First-principles data

Calculations on HfZr2Ru3Fe3Si3 (space group Imm2) with PBEsol yield a polycrystalline shear modulus in the Voigt-Reuss-Hill approximation of 106.1 GPa, an aggregate Young's modulus Y (VRH) of 276.1 GPa, a maximum phonon frequency at Γ (simulation cell) of 337.8 cm-1, an E$_{mix}$ (ref. ZrRuFeSi and HfRuFeSi, both F-43m) of -0.213 meV atom⁻¹, a Poisson's ratio (Voigt–Reuss–Hill average) of 0.301 and a v$_{L}$ (polycrystal) of 6.317 km s⁻¹.